Computed values

| crystal | system | method | remark | result |
|---|---|---|---|---|
| amorphous InGaZnO₄ (a-InGaZnO₄) | Zn atom (bonded to 4 O at 1.95 to 2.10 Å), defect-free, quenched sample 2 | r²SCAN with semicore states | such values missed their lab check; a learned potential made the glass | ⁶⁷Zn quadrupole coupling constant (C_Q) 21.0 MHz |
| otherwise clean GaAs(001)-β2(2×4) surface | reaction AsH2* → AsH* + H* (decomposition of an adsorbed fragment; the group's H moves to a surface As atom that is three or more bonds from its site, and its As atom bonds to a surface Ga atom that is two bonds from its site) at a threefold atom at the trench's edge and the dimer atom that it bears (Ga-AsH2 and As-H), 2.55 nm² cell | r²SCAN+rVV10 | not checked against measurements | reaction energy (ΔE_rxn) 0.55 eV |
| (Sc, Nb) co-doped monoclinic ZrO₂ (P21/c) with 6.25% Sc and 6.25% Nb on the cation sites | stress-free, one quasi-random Zr28Sc2Nb2O64 cell | HSE06 on r²SCAN+rVV10 geometries | not checked against measurements | computed electronic band gap (counting any defect levels) 4.61 eV |
| amorphous Al2O3 with 7.2 OH per nm² | Si atom (bonded to O and 3 C) of intact adsorbed SiMe3(OEt), coverage 0.90 per nm² | r²SCAN ΔSCF on r²SCAN+rVV10 geometries | its lab check passed, but had no case like this; one small patch, and a learned potential made the glass; the surface is metastable, as it has a lower form | Si 2p3/2 XPS binding energy referred to the vacuum level of the surface before adsorption and calibrated to a single measured peak 106.75 eV |